Computed values

DFT-r2SCAN run on NbFeBe (Imma) finished: shear modulus = 92 GPa, Young's modulus = 232 GPa
r²SCAN+rVV10 run on Sr₄Bi₂O (I4/mmm, #139) finished: shear modulus = 30 GPa, Young's modulus = 72 GPa
DFT-PBEsol run on Ti3IrN (Imma) finished: shear modulus = 88 GPa, Young's modulus = 232 GPa
DFT-r2SCAN run on Ba₈ScRh₇F₄₀ (P-1, #2) finished: shear modulus = 29 GPa, Young's modulus = 74 GPa